{"formula": "HfTeSe4", "sg": "C2/m", "case": "freestanding sheet, 3-layer-thick film", "xc": "DFT (LDA)", "hole mass (harmonic mean over directions) [m_e]": 0.175}
{"formula": "ScCu5Ga7", "sg": "C2", "case": "neutral Ga-site vacancy (V(Ga)) (next to 6 Cu, 7 Ga and 1 Sc), 26 atoms/cell", "xc": "DFT-r2SCAN", "mean outward shift of the defect site's first shell of neighbours [Å]": -0.058, "largest shift of a host atom [Å]": 0.247}
{"formula": "Zr2AlC", "sg": "R-3m", "case": "(11-20) face, film 4.9 angstroms in thickness", "xc": "DFT-HSE06", "calculated band gap [eV]": 0.00}
{"formula": "Li2TiTeO6", "sg": "R3", "case": "Zr substituting for Ti, 1 in 4", "xc": "PET-MAD-S 1.6+D3(BJ) (machine-learned potential)", "substitution energy [eV]": -0.94}
{"formula": "KAgInCl6", "sg": "C2", "case": "(100) face, film 10.4 angstroms in thickness", "xc": "DFT-r2SCAN", "mean distance to the nearest neighbour [Å]": 2.503, "distance between the film's outermost nuclei [Å]": 9.719, "shortest distance between two atoms [Å]": 2.356}
{"formula": "Y3RhPd2In2Sn", "sg": "Amm2", "case": "(010) face, film 13.2 angstroms in thickness", "xc": "DFT-HSE06", "density of states within about 0.2 eV of the Fermi level [states/eV per atom]": 0.506}
{"formula": "PdSnSe4", "sg": "C2/m", "case": "neutral Sn-site vacancy (V(Sn)), 36 atoms/cell", "xc": "LAK", "calculated widest gap near the Fermi level [eV]": 0.321, "calculated gap between filled and empty levels [eV]": 0.321}
{"formula": "AuSn", "sg": "Pnma", "case": "(100) face, film 13.0 angstroms in thickness", "xc": "DFT (LDA)", "work function [eV]": 4.63}
{"formula": "CaAg6In6", "sg": "C2/m", "case": "Zn-on-Ag substitution (Zn(Ag)) (site 1 of 2), sublattice concentration 1/12", "xc": "DFT-PBEsol", "density of states within about 0.4 eV of the Fermi level [states/eV per atom]": 0.326}
{"formula": "Ni6AuZn5", "sg": "P2/m", "case": "(001) face, film 6.2 angstroms in thickness", "xc": "DFT-HSE06", "density of states within about 0.2 eV of the Fermi level [states/eV per atom]": 0.323}
{"formula": "YPdAs", "sg": "Pnma", "case": "(100) surface, 3.5 Å film", "xc": "HISS+SOC", "electron affinity [eV]": 2.08}
{"formula": "HfVPd3Te10", "sg": "P1", "case": "neutral Te-site vacancy (v(Te)) (site 5 of 10), 30-atom supercell, referenced to the pure elements", "xc": "DFT-r2SCAN", "remark": "doubtful: it includes the strain energy of another functional's geometry", "formation energy [eV]": 1.29}
{"formula": "RbO2I", "sg": "Cmcm", "xc": "MACE-MPA-0 (machine-learned potential)", "remark": "doubtful: it relaxed to a cell whose proportions differ from the given one's by over 8%", "volume [Å³/atom]": 23.2}
{"formula": "MnBi2S4", "sg": "C2/m", "case": "neutral Bi-site vacancy (V(Bi)) (7-fold site), 28-atom supercell, referenced to the pure elements", "xc": "DFT-HSE06", "remark": "not the ground state; doubtful: it includes the strain energy of another functional's geometry", "formation energy [eV]": 3.62}
{"formula": "NbRh2Al3", "sg": "P4/mmm", "case": "(110) face, film 4.2 angstroms in thickness", "xc": "rev-vdW-DF2", "calculated band gap [eV]": 0.00}
{"formula": "full-Heusler TiNi2Sn", "case": "(110) face, film 8.5 angstroms in thickness", "xc": "DFT-HSE06", "remark": "doubtful", "density of states within about 0.2 eV of the Fermi level [states/eV per atom]": 0.534}
{"formula": "Au2SnSb", "sg": "R-3m", "xc": "PET-OMAD-S (machine-learned potential)", "elastic constant C11 [GPa]": 110.5, "elastic constant C12 [GPa]": 69.65, "elastic constant C13 [GPa]": 78.93, "elastic constant C33 [GPa]": 80.25, "elastic constant C44 [GPa]": 31.89}
{"formula": "La2RhAs2", "sg": "P63/mmc", "xc": "SOGGA", "density of states within about 0.2 eV of the Fermi level [states/eV per atom]": 0.692}
{"formula": "FePd2Cu", "case": "(100)-oriented film, t_film ≈ 8 Å, surface ∥ parent {110}_tet, Zn replacing the outermost Cu", "xc": "DFT-HSE06", "calculated band gap [eV]": 0.00}
{"formula": "ordered Cd0.5Zn0.5S0.75Te0.25", "sg": "P3m1", "case": "Bi-on-Te substitution (Bi(Te)) (next to 1 Cd and 3 Zn), sublattice concentration 1/6", "xc": "DFT-HSE06", "remark": "doubtful: the run may have ended in a false, metastable or unconverged electronic or spin state", "calculated gap between filled and empty levels [eV]": 0.000}
{"formula": "Ga3BP4", "sg": "Amm2", "xc": "DFT-r2SCAN", "bulk modulus [GPa]": 91}
{"formula": "TaNbWAl9", "sg": "Fmm2", "case": "neutral Ta-on-Al antisite (Ta(Al)) (next to 8 Al, 1 Nb, 1 Ta and 2 W), 36-atom supercell, referenced to the pure elements", "xc": "DFT-PBEsol", "formation energy [eV]": 0.70}
{"formula": "MgFeAlO4", "sg": "Imma", "case": "neutral Mg-site vacancy (V(Mg)), 28 atoms/cell", "xc": "DFT-r2SCAN", "net spin moment of the cell [μB]": 0.000, "largest spin moment on one atom [μB]": 4.021}
{"formula": "CuInSiTe4", "sg": "I-4", "case": "Cd substituting for In, 1 in 5", "xc": "DFT-r2SCAN", "lattice constant a [Å]": 6.226, "lattice constant c [Å]": 11.38, "mean distance from the doped site to its 4 nearest neighbours [Å]": 2.824, "change in volume per atom [%]": -0.442}
{"formula": "purple plague (gold dialuminide)", "sg": "Fm-3m", "case": "Zn-on-Al substitution (Zn(Al)), sublattice concentration 1/16", "xc": "DFT-r2SCAN", "substitution energy [eV]": 0.59}
{"formula": "Nb2Ru6B", "sg": "Fm-3m", "xc": "HISS", "density of states within about 0.4 eV of the Fermi level [states/eV per atom]": 0.284}
{"formula": "Si2CGe", "sg": "C2", "case": "(100) face, film 17.2 angstroms in thickness", "xc": "DFT-HSE06", "remark": "doubtful: it includes the strain energy of another functional's geometry", "surface energy [J/m2]": 1.15}
{"formula": "MnTi2O4", "sg": "I41/amd", "case": "neutral Mn-site vacancy (V(Mn)), 28 atoms/cell", "xc": "DFT-PBEsol", "mean outward shift of the defect site's first shell of neighbours [Å]": 0.094, "largest shift of a host atom [Å]": 0.095}
{"formula": "ordered ZnS0.25Te0.75", "sg": "I-42m", "case": "(100) face, film 8.8 angstroms in thickness", "xc": "DFT-r2SCAN", "electron affinity [eV]": 3.73}
{"formula": "La2Pt2In", "sg": "P4/mbm", "case": "(100) surface, 3.9 Å film", "xc": "DFT-PBEsol", "surface energy [J/m2]": 1.19}
{"formula": "In2Al4P5Sb", "sg": "P3m1", "case": "neutral P-on-In antisite (P(In)) (next to 4 P), 36-atom supercell, referenced to the pure elements", "xc": "MACE-MPA-0 (machine-learned potential)", "formation energy [eV]": 1.53}
{"formula": "Nb5SiAs2", "sg": "I4/mcm", "case": "(100) face, film 10.0 angstroms in thickness", "xc": "DFT-r2SCAN", "surface energy [J/m2]": 1.91}